DFT results

According to r2SCAN, with a core hole, trigonal lithium aluminum niobium oxide Li4Al3NbO8 in P3m1, no. 156 has a mean O 1s binding energy with a core hole of 531.54 eV and a range of the O 1s binding energies over the sites of 1.25 eV.